Simulation summary

Calculations on CePr3N4 in Cmmm with DFT (r2SCAN) yield a total magnetization excluding the 4f moments of praseodymium of 0.49 μB per formula unit, a net magnetisation with the 4f moments on Pr omitted of 0.041 T and a P(EF) in % without the 4f magnetic moments on Pr of 72.